transition-state theory on optB88-vdW//r2SCAN+rVV10 (no better than guessing on published processes) gives the initial uptake of tetrakis(dimethylamido)molybdenum after the inhibitor bis(dimethylamino)dimethylsilane (100 Pa; a layer with a one-molecule gap in each cell wherever it stays) on bare TiN(100) versus amorphous Al2O3 with 7.2 OH per nm² (precursor at 10 Pa) (remark: r2SCAN+rVV10 missed its lab check on sticking probabilities; first steps on ideal surfaces, not a film's selectivity; one patch of a glass that a learned potential made; the slab has a lower form; this approach missed its lab check on selectivity; uptake on TiN(100) may be too high) a decades of uptake selectivity, TiN(100) over Al2O3, at 150 °C of 0.0.